Calculated properties

DFT (r2SCAN) gives the recoil ejection of Si(OH)2 from the surface of trigonal α-quartz SiO₂ (0001), bare and siloxane-reconstructed, then loaded with HF at 4.9 per square nanometre (center-of-mass impulse on Si(OH)₂ along the outward normal, with its Si atom 1.32 Å below the highest atom and 2 Si-O bonds to the substrate, cell area 1.44 nm², T = 0 K) a mean length of its Si-O bonds to the surface before the kick of 1.62 Å, a pre-kick mean Si-O bond length in the group of 1.62 Å, a pre-kick mean O-H bond length in the group of 0.97 Å, an initial net Bader charge of the group of 1.65 e, a net Bader charge of the kicked silicon atom prior to recoil of 3.22 e and a mean partial charge from Bader analysis on the oxygen attached to it before momentum transfer of -1.62 e.